First-principles data

- SrZnO2 (space group Pnma), (011) surface: DFT-r2SCAN E_surf 1.21 J m⁻²
- orthorhombic BaMg₂O₃ (space group Immm, No. 71), (0 1 1) surface plane: DFT-r2SCAN E_surf 1.02 J m⁻²
- alpha-Ta₅Si₃, (1 1 2) surface plane: DFT-r2SCAN E_surf 2.55 J m⁻²
- Nb5In (space group Cmmm), (010) surface: DFT-r2SCAN E_surf 1.85 J m⁻²
- monoclinic SbAs₃Te₆ (space group Cm, No. 8), (2 0 1) surface plane: r2SCAN+D4 E_surf 0.19 J m⁻²
- tetragonal MgAl (space group P4/mmm, No. 123), (1 1 0) surface plane: DFT-r2SCAN E_surf 0.88 J m⁻²
- orthorhombic La₃GaO₆ (space group Cmc2₁, No. 36), (1 1 0) surface plane: DFT-r2SCAN E_surf 0.87 J m⁻²
- cubic BaSrMgWO₆ (space group F-43m, No. 216), (2 1 0) surface plane: DFT-r2SCAN E_surf 1.26 J m⁻²
- Sb4Te2Se (space group R-3m), (0001) surface: r2SCAN+D4 E_surf 0.16 J m⁻²
- rhombohedral Sc₃GeTe₂ (space group R-3m, No. 166), (01-12) surface plane: DFT-r2SCAN E_surf 0.80 J m⁻²
- cubic Cd₆GeO₈ (space group Fm-3m, No. 225), (3 1 1) surface plane: DFT-r2SCAN (remark: may be polar) E_surf 1.17 J m⁻²
- barium hexagallate (BaGa₁₂O₁₉), (10-10) surface plane: r2SCAN+rVV10 E_surf 1.92 J m⁻²